Simulation summary

DFT-LDA predicts that ordered Sc2Se0.5Te2.5 in R-3m has a volume of 26.6 A^3/atom.
HSE06 hybrid DFT gives CdHgS2 in I-42d (+1.5% biaxial strain in the (100) plane) a lowest ω_opt(Γ) (< 0 if imaginary) of 35.05 1/cm.